First-principles data

Compound; Theory; Remark; Result
gas-phase reaction TiCl3(OSiH3) → TiCl2(OSiH3) + Cl; PBE0-D3(BJ); -; "bond dissociation enthalpy (BDE) at 298 K 382.0 kJ mol⁻¹; reaction entropy change at 298 K, 1 bar 158 J/(mol K)"
the reaction AlClI2* → AlI2* + Cl* on Al/Rh-terminated RhAl(110); optB88-vdW//rev-vdW-DF2; "the same calculation in rev-vdW-DF2 missed its lab check; the saddle has no imaginary mode on a rigid slab"; apparent activation barrier, referenced to the gas-phase reactant -2.39 eV